{"compound": "Bi2Se3", "space_group": "C2/m", "system": "(001) surface, ending in 2 Se over Bi", "method": "r²SCAN+rVV10", "surface energy [J/m2]": 0.15}
{"compound": "(001)-oriented Nb4O5 surface", "space_group": "#137", "system": "2 Nb termination above 5 O", "method": "r²SCAN", "outer atoms move out from slab middle (Nb) [Å]": -0.29}
{"compound": "(11-20)-oriented ZnAlSbTe surface", "space_group": "#160", "system": "ZnAlSbTe termination above ZnAlSbTe", "method": "r²SCAN+rVV10", "empty surface states below conduction bottom [eV]": 0.27, "tensile surface stress averaged over directions [N/m]": 0.4}
{"compound": "2H-WS2", "space_group": "P63/mmc", "system": "Cl on S's site next to O on S's site", "method": "HSE", "net spin moment (charge +1) [μB]": 0, "net spin moment (charge 0) [μB]": 1}
{"compound": "wurtzite gallium nitride", "system": "arsenic–lithium complex (As(N)–Li(Ga))", "method": "r²SCAN", "remark": "As_N–Li_Ga(+4) can rearrange into a lower defect; As_N–Li_Ga(+4) may not be converged; As_N–Li_Ga can rearrange into a lower defect; a lower state of As_N–Li_Ga(+4) may be missing", "metastable transition level above valence band (+4/+3) [eV]": -0.18}
{"compound": "CdZn4Se5", "space_group": "#119", "system": "missing selenium atom (v(Se)), Wyckoff position 4f (0, 0.5, 0.06), growth conditions most favorable for the defect", "method": "r²SCAN with HSE06 band edges", "remark": "further charges may be stable", "formation energy with Fermi level in mid gap [eV]": 1.36}
{"compound": "yttrium fluoride", "system": "sodium diffusing interstitially, orthorhombic, q = +1", "method": "RPA+ on r²SCAN's orbitals", "remark": "this method missed its lab check", "migration barrier (along [0 1 0]) [eV]": 1.26}
{"compound": "Gd2OSe2", "space_group": "Pnma", "system": "(101) surface, ending in Se (out of GdSe2) over GdSe (out of GdSe2) and GdSe", "method": "r²SCAN", "surface energy [J/m2]": 0.58}
{"compound": "Y2OS2", "space_group": "#14", "system": "missing sulfur atom (v(S)), Wyckoff 4e, fractional coordinates (0.42, 0.22, 0.47), defect formation energy minimized over allowed chemical potentials", "method": "r²SCAN with HSE06 band edges", "remark": "further charges may be stable", "formation energy with Fermi level at valence band top (charge +2) [eV]": -3.05, "formation energy with Fermi level at valence band top (charge +1) [eV]": -0.89, "formation energy with Fermi level at valence band top (charge 0) [eV]": 1.91}
{"compound": "(114)-oriented Mg3CdTe4 surface", "space_group": "#115", "system": "Mg3CdTe4 termination above Mg3CdTe4, from the bulk band edges", "method": "r²SCAN+rVV10", "electron affinity [eV]": 3.51}
{"compound": "Cu2ZnSiTe2S2", "space_group": "#5", "system": "missing copper atom (v(Cu)), growth conditions giving the lowest defect formation energy", "method": "r²SCAN with HSE06 band edges", "formation energy with Fermi level in mid gap [eV]": -0.04}
{"compound": "AgCoO2", "space_group": "P63/mmc", "system": "C on O's site, site 4f at 1/3 2/3 0.16", "method": "r²SCAN with HSE06 band edges", "remark": "further charges may be stable", "transition level above valence band (-1/-2) [eV]": 2.31, "transition level below conduction band (-1/-2) [eV]": 0.45}
{"compound": "β-cesium sulfate", "system": "calcium substitutional on cesium (Ca(Cs)), 4c position, (x, y, z) = (0.33, 0.25, 0.91)", "method": "r²SCAN with HSE06 band edges", "remark": "further charges may be stable", "emission width at 300 K (hole capture at charge 0) [eV]": 1.18}
{"compound": "(0001)-oriented BaAgSb surface", "space_group": "#194", "system": "a half-occupied layer of Ba termination above AgSb, from the bulk band edges", "method": "HSE", "remark": "The ionisation energy lies outside the usual range, so it may be wrong", "ionization energy [eV]": 1.07}
{"compound": "vacancy-ordered double perovskite rubidium hexabromotitanate(IV)", "system": "(331) surface plane, 2 Br (out of RbBr3) termination above RbBr (out of RbBr3) and Ti, from the bulk band edges", "method": "r²SCAN+rVV10", "ionization energy [eV]": 6.62}
{"compound": "barium dititanate", "space_group": "#62", "system": "niobium substitutional on titanium (Nb(Ti)), 4c position, (x, y, z) = (0.27, 0.25, 0.9)", "method": "r²SCAN with HSE06 band edges", "zero phonon line (hole capture at charge 0) [eV]": 3.85, "relaxation energy (hole capture at charge 0) [eV]": 0.79, "mean phonon energy (hole capture at charge 0) [meV]": 83, "lower bound on the Huang Rhys factor (hole capture at charge 0)": 9.5, "classical barrier to nonradiative capture (hole capture at charge 0) [eV]": 2.94, "emission peak if radiative (hole capture at charge 0) [eV]": 3.05}
{"compound": "YWN3", "space_group": "C2/c", "system": "interstitial N", "method": "r²SCAN with HSE06 band edges", "remark": "further charges may be stable", "unpaired electrons (charge +3)": 0.00, "unpaired electrons (charge +1)": 0.00, "unpaired electrons (charge 0)": 1, "unpaired electrons (charge -1)": 0.00, "unpaired electrons (charge -3)": 0.00}
{"compound": "Cu2GaAlSe4", "space_group": "#121", "system": "missing selenium atom (v(Se)), growth conditions giving the lowest defect formation energy", "method": "r²SCAN with HSE06 band edges", "formation energy with Fermi level in mid gap [eV]": 2.27}
{"compound": "(10-11)-oriented Sc2HfN2 surface", "space_group": "#166", "system": "a half-occupied layer of Hf termination above Sc", "method": "r²SCAN", "tensile surface stress averaged over directions [N/m]": 0.8}
{"compound": "Bi(HSeO3)(SeO3)", "space_group": "#9", "method": "r²SCAN+rVV10", "energy above hull [meV/atom]": 7, "cohesive energy [eV/atom]": 3.78, "density [g/cm³]": 5.45, "formation energy with spin-orbit coupling [eV/atom]": -0.991}
{"compound": "In2TeSe2", "space_group": "#109", "system": "selenium-on-tellurium antisite (Se(Te))", "method": "r²SCAN+rVV10 with HSE06 band edges", "transition level above valence band (+1/0) [eV]": 0.06, "transition level below conduction band (+1/0) [eV]": 2.14}
{"compound": "brannerite-type zinc metavanadate", "system": "molybdenum substitutional on vanadium (Mo(V))", "method": "r²SCAN with HSE06 band edges", "remark": "further charges may be stable", "unpaired electrons (charge +1)": 0.00, "unpaired electrons (charge 0)": 1}
{"compound": "lithium hexachloroniobate", "space_group": "#148", "system": "tungsten substitutional on niobium (W(Nb)), growth conditions giving the lowest defect formation energy", "method": "r²SCAN+rVV10 with HSE06 band edges", "remark": "The perfect crystal gains by a distortion that a defect or a carrier set off in another calculation, so it is probably unstable at 0 K, and these numbers are for the undistorted form", "formation energy with Fermi level at valence band top (charge +1) [eV]": -2.02, "formation energy with Fermi level at valence band top (charge 0) [eV]": 0.07, "formation energy with Fermi level at valence band top (charge -1) [eV]": 2.91}
{"compound": "(0001)-oriented palmierite-type Ba3Nb2O8 surface", "system": "Ba termination above 3 O, from the bulk band edges", "method": "r²SCAN", "ionization energy [eV]": 4.74}
{"compound": "lithium tetrafluoroaurate", "space_group": "#15", "system": "self-trapped hole", "method": "r²SCAN", "trapping energy [eV]": 0.64, "level above valence band [eV]": 1.60, "distortion energy [eV]": 0.96, "hopping barrier [eV]": 0.26}
{"compound": "BaAgSF", "space_group": "#129", "system": "nitrogen substitutional on sulfur (N(S))", "method": "r²SCAN with HSE06 band edges", "transition level above valence band (+1/0) [eV]": 0.45, "transition level below conduction band (+1/0) [eV]": 2.07, "transition level above valence band (0/-1) [eV]": 1.39, "transition level below conduction band (0/-1) [eV]": 1.14}
{"compound": "Bi10Mo3O24", "space_group": "C2", "system": "Mo on Bi's site, site 4c at 0.24 0.48 0.81", "method": "r²SCAN with HSE06 band edges", "remark": "From another starting structure this defect rearranged the whole cell, so a lower form exists, its energies are upper limits, and its levels may be wrong", "transition level above valence band (-1/-2) [eV]": 3.43, "transition level below conduction band (-1/-2) [eV]": 0.39}
{"compound": "(111)-oriented double perovskite Ba2HoRuO6 surface", "system": "a half-occupied layer of Ho termination above BaO3", "method": "r²SCAN", "remark": "4f levels left out", "filled surface states above valence top [eV]": 0.29, "tensile surface stress averaged over directions [N/m]": 0.4}
{"compound": "(10-2)-oriented BaMnFeF7 surface", "space_group": "#14", "system": "F termination above F, F and F", "method": "r²SCAN+U", "tensile surface stress averaged over directions [N/m]": 0.7}
{"compound": "MgHgZn2Se4", "space_group": "#121", "system": "lithium substitutional on mercury (Li(Hg)), growth conditions giving the lowest defect formation energy", "method": "r²SCAN+rVV10 with HSE06 band edges", "remark": "further charges may be stable", "formation energy with Fermi level at valence band top (charge +1) [eV]": 1.54, "formation energy with Fermi level at valence band top (charge 0) [eV]": 0.92, "formation energy with Fermi level at valence band top (charge -1) [eV]": 1.14}
{"compound": "Ba2InSbSe5", "space_group": "Cmc21", "system": "Sb on In's site, in the growth that favours it most", "method": "r²SCAN+rVV10 with HSE06 band edges", "remark": "further charges may be stable; By its imaginary polar vibration the perfect crystal would distort at 0 K, and these numbers are for the undistorted form", "formation energy with Fermi level in mid gap [eV]": 0.39}
{"compound": "cadmium germanium nitride", "space_group": "#122", "method": "r²SCAN with HSE06 band edges", "p type limit above valence band [eV]": 1.17, "n type limit below conduction band [eV]": -1.24}